[hybrid DFT (HSE06)] polar orthorhombic (Pca21) HfO2 with N on 1.56% of the anion sites and F on 1.56% of the anion sites, unstrained Hf₃₂O₆₂NF supercell (remark: not checked against measurements): average high-frequency dielectric constant ε∞ = 4.43
[PBE0-D3(BJ)] gas-phase reaction PH2(NEt2) → PH + HNEt2 (remark: not checked against measurements): reaction enthalpy ΔHr at T = 298 K = 200.5 kJ/mol, reaction entropy at 298 K and 1 bar = 152 J/(mol K)
[rev-vdW-DF2] fragmentation of adsorbed CH₃NH into CH₃ and NH adspecies on Si-terminated Mo₅Si₃(110): carbon-nitrogen distance in the activated complex (bond being broken) = 2.09 angstrom, magnitude of the TS imaginary frequency with the slab atoms held fixed = 662 1/cm, transition-state net Bader charge of the adsorbate = -0.68 e, zero-point vibrational energy correction to the forward reaction barrier = -0.15 eV
[r2SCAN+rVV10] MgCp2 adsorbed on bare β-Ga2O3(010), coverage 0.73 per nm², intact (remark: not checked against measurements; partly dissociated, with a bond stretched by over 18%; the surface is metastable, as it has a lower form): ΔE_ads (negative means binding) = -3.30 eV
[r2SCAN + T-matrix and Boltzmann transport] cubic AsGa, substitutional Mg on the Ga site, defect charge -1, conc. 1E20 cm-3, temp. 300 K, relaxation-time approx., w/o free-carrier scattering (remark: this method missed its lab check on dopants that give free carriers; the defect's scattering is probably a little low): phonon frequency at 50% thermal conductivity accumulation = 1.6 THz, phonon MFP Λ at κ_cum/κL = 50% = 180 nm
[DFT (PBEsol)] N at the Σ13 (431)[1̄11] symmetric tilt grain boundary in fcc Cu, 0.98 nm² per solute atom (remark: only its sign in r2SCAN was checked against measurements): Rice-Wang change in work of separation per solute atom, solute at its most stable site on either fracture surface (negative if embrittling) = -0.29 eV
[r2SCAN+rVV10] (101̄0) slab in vacuum with 6 cation layers cleaved from bulk wurtzite GaN (space group P6_3mc), 5 adsorbed H₂O per face in a 2×1 cell (33 Å²) (remark: not checked against measurements): cation interlayer relaxation Δd_1,2 vs. bulk (counted from the surface inward, top and bottom averaged) = 0.2 %, cation interlayer relaxation Δd_2,3 vs. bulk (counted from the surface inward, top and bottom averaged) = -0.1 %, cation interlayer relaxation Δd_3,4 vs. bulk (counted from the surface inward, top and bottom averaged) = -0.1 %
[r2SCAN+rVV10] fluorosilicate glass (SiOF) with 7 atomic percent fluorine (model composition Si₃₆F₈O₆₈), reaction Si-O + NH3 → Si-NH2 + H-O of one molecule with one Si-O bond, before reaction, molecule next to a 1.62 Å scissile bond chosen as representative, where the attacked silicon has 4 O ligands and the leaving oxygen binds 2 Si at 142° to the bond (remark: the glass is a bond-switching model; other bonds change too): attacked-Si Bader charge = 3.28 e, Bader effective charge of the departing O atom = -1.63 e, AIM charge on the nitrogen atom from the reactant molecule = -1.29 e, transferred-H Bader charge = 0.44 e
[PBE0-D3(BJ)//ωB97X-D3(BJ)] gas-phase silylation Mo((CH3)3CN)2(N(CH3)2)2 + SiH4 → Mo((CH3)3CN)2(N(CH3)2)(SiH3) + HN(CH3)2 (remark: not checked against measurements): enthalpy change of the reaction at 298 K = 21.5 kJ/mol
[optB88-vdW//rev-vdW-DF2] the reaction CH3CCH* → CH3CC* + H* on Ru(0001) (remark: not checked against measurements): reaction energy with each species adsorbed separately = -0.07 eV
[PBEsol ΔSCF on r2SCAN+rVV10 geometries] clean (110)-oriented RuAl surface, surface Ru atom (bonded to 6 Al and 4 Ru, and to Br of the adsorbate; 0.1 Å above the adsorbate-free surface's top heavy atom; one of 2 alike) beside adsorbed atomic Br, surface coverage 1.00 nm⁻² (remark: its lab check passed, but had no case like this): EB(Ru 3d5/2) − EB(substrate Ru 3d5/2) = 0.07 eV
[HISS] O vacancy near the amorphous HfO₂/amorphous InGa₃Zn₂O₈ interface, 0.7 Å into the a-InGa₃Zn₂O₈ from interface 1 (remark: one site in one model; the glass itself may hold the carrier; a nearby site is lower; a lower state of another sort isn't counted; a lower structure may be missing; the same calculation in HSE06 missed its lab check): thermodynamic transition level ε(+2/0) relative to the valence band maximum of amorphous InGa₃Zn₂O₈ = 3.67 eV
[transition-state theory on rev-vdW-DF2//r2SCAN+rVV10] clean RuO₂ (110) facet, reaction aniline → C6H6N* + H* (by C-H scission), 1.18 nm² supercell, gas pressure 10 Pa (remark: this method missed its lab check on sticking probabilities; its electronic state is in doubt; r2SCAN+rVV10's magnetism here may be an artefact; the product can fall back, so it assumes a further step that takes 1 s; with estimated vibrations): log10 of the net rate per site in s⁻¹ at 150 °C, for this reaction in the absence of competing ones = 0.0, log10 of the net rate per site in s⁻¹ at 250 °C, for this reaction in the absence of competing ones = 0.1, log10 of the net rate per site in s⁻¹ at 350 °C, for this reaction in the absence of competing ones = 0.1, log10 of the net rate per site in s⁻¹ at 450 °C, for this reaction in the absence of competing ones = 0.1
[LAK ΔSCF on r2SCAN geometries] amorphous InGaZnO₄ with a low mass density of 5.53 g cm⁻³, O atom (neighbours Zn at 1.89 Å (which has 4 O), In at 2.18 Å (5 O), In at 2.20 Å (5 O), In at 2.24 Å (6 O); 2.63 Å from the defect) at interstitial H (charge -1; as H on metal; nearest metals In at 1.8 Å, In at 2.3 Å, Ga at 3.2 Å, Zn at 3.5 Å and Ga at 3.5 Å) (remark: not checked against measurements; a learned potential made the glass; usually not the lowest form at this charge; without the cell's charged background, about 0.2 eV higher per unit of positive charge): EB(O 1s) − ⟨EB(O 1s, defect-free film)⟩ = -0.76 eV
[r2SCAN + Boltzmann transport with a constant mean free path] LaNiSn (Pnma), r2SCAN-optimized geometry with lattice parameters b < c < a (remark: this method missed its lab check; the bands' parts of the mean Hall coefficient nearly cancel, so unequal scattering could change even its sign): low-field ordinary Hall constant at 295 K for a field applied along the a direction (positive if hole-like) = 4.91 ×10⁻¹⁰ m³/C, weak-field ordinary Hall coefficient at 295 K with the magnetic field along the b axis = 3.34 ×10⁻¹⁰ m³/C, weak-field ordinary Hall constant at 295 K for a c-axis field (positive if hole-like) = 0.508 ×10⁻¹⁰ m³/C, orientationally averaged weak-field ordinary Hall coefficient at 295 K = 2.92 ×10⁻¹⁰ m³/C
[rev-vdW-DF2] a 5-layer stack of WS2 in AbA CaC AbA BaB AcA stacking, sites lettered from the bottom, anions in capitals (remark: not checked against measurements): vdW gap d_vdW between layers 1 and 2 from the bottom (atomic plane to atomic plane) = 3.051 angstrom, vdW gap d_vdW between layers 2 and 3 from the bottom (atomic plane to atomic plane) = 3.050 angstrom, vdW gap d_vdW between layers 3 and 4 from the bottom (atomic plane to atomic plane) = 3.055 angstrom, vdW gap d_vdW between layers 4 and 5 from the bottom (atomic plane to atomic plane) = 3.051 angstrom
[r2SCAN-D4//ωB97X-D3(BJ)] gas-phase dissociative electron attachment e⁻ + YH(vinyl)2 → YH(vinyl) + C2H3⁻ (remark: not checked against measurements): 0 K thermochemical limit for the reaction = 2.85 eV
[r2SCAN+rVV10] a free-standing (010) film of 6 cation layers cut from monoclinic (P21/c) ZrO2, 2×1 cell, bare (remark: not checked against measurements; the k-mesh can miss a band edge): mean ionization potential (IP) of the top and bottom surfaces = 8.17 eV, depth of the conduction band minimum below the vacuum level, averaged over both faces = 4.15 eV, calculated band-gap energy (counting any surface states) = 4.0 eV
[LAK on r2SCAN geometries] amorphous In-Ga oxide (In:Ga = 3:1), O atom (bonded to 4 In; 3.78 Å from the defect) at an O vacancy (charge +2; the missing O was bonded to 2 In and 1 Ga; nearest metals In at 2.1 Å, Ga at 2.4 Å, In at 2.8 Å, In at 3.1 Å and In at 3.5 Å) (remark: such values missed their lab check; a learned potential made the glass; includes a lasting rearrangement of the glass): ¹⁷O quadrupolar coupling constant C_Q = -2.71 MHz
[r2SCAN with half a core hole] amorphous oxide with a metal composition of In:Ga:Zn = 1:1:2, O atom (neighbours Ga at 1.84 Å (which has 5 O), Zn at 1.98 Å (4 O), In at 2.11 Å (5 O), In at 2.35 Å (6 O)), melt-quench model no. 3, without defects, 1 eV smearing, energy calibration from the experimental ZnO peak position (remark: not checked against measurements; a learned potential made the glass): σ_peak (O K-edge absorption, 1st of 2 peaks) = 1.09 Mb, O K-edge XAS intensity at the top of peak 2 of 2 (as a cross section) = 0.74 Mb
[r2SCAN+rVV10] Hf₀.₅Zr₀.₅O₂:Y (Pca2₁, 6.25% cation-site substitution, 1.56% of O sites vacant for charge balance), (001)-oriented film at +3% epitaxial strain, biaxial, one Hf₁₅Zr₁₅Y₂O₆₃ special quasirandom structure, uniform switching through the Pbcm phase, oxygen ions passing through the cation planes (remark: not checked against measurements): energy barrier to polarisation reversal, ΔEb = 156.9 meV per formula unit, energy difference between the reversed and initial states at fixed dopant positions = 5.3 meV per formula unit, spontaneous polarization Ps (half the switched charge along c) = 71.8 μC/cm²
[rev-vdW-DF2//r2SCAN+rVV10] H-passivated Si(001)-2×1, except at the reaction site, with a single subsurface Ga atom just below that site, reaction B2H6(g) → BH3* + BH3(g) (dissociative adsorption) at the two atoms of one dimer (bare Si and bare Si), in-plane supercell area 2.36 nm² (remark: not checked against measurements): adsorption energy before reaction (negative if bound) = -0.26 eV, reaction energy ΔE, separated reactants → separated products = 1.11 eV, reaction energy ΔE, separated reactants → separated products, at the most favorable site found = 0.37 eV
[LAK on r2SCAN geometries] amorphous In-Zn oxide (In:Zn = 1:3), In atom (bonded to 6 O; 3.08 Å from the defect) at interstitial H (charge -1; as H on metal; nearest metals In at 2.0 Å, In at 2.1 Å, Zn at 2.4 Å, Zn at 2.6 Å and Zn at 2.7 Å) (remark: such values missed their lab check, which had only other elements; a learned potential made the glass; usually not the lowest form at this charge): C_Q (e²qQ/h) of ¹¹⁵In = -68 MHz
[rev-vdW-DF2//r2SCAN+rVV10] ScF₃(100) at its fivefold site, reaction Sc(HCOO)2* + F* → Sc vacancy + ScF(HCOO)2(g) at a top Sc atom (originally bonded to 5 F), 1.62 nm² slab cell (remark: not checked against measurements; a state may be metastable; the vacancy's form may be peculiar to r2SCAN+rVV10): desorption energy (E_des) of the etch product = 5.32 eV